Calculated properties

We ran r2SCAN molecular dynamics on the recoil ejection of HfCl4 from the surface of amorphous HfO2 with 6.7 OH per nm², then with OH replaced by Cl at 6.7 per nm² (collective outward surface-normal recoil of 11.8 eV on HfCl4 with its co-shared ligands, 2 Hf-O and 4 Cl-Hf substrate bonds, Hf 2.37 Å below the highest atom, 1.19 nm² cell, 0 K, one trajectory) (remark: a learned potential made the glass) and found that its force pulling the HfCl4 fragment back toward the surface at 305.03 fs is 0.10 eV/Å.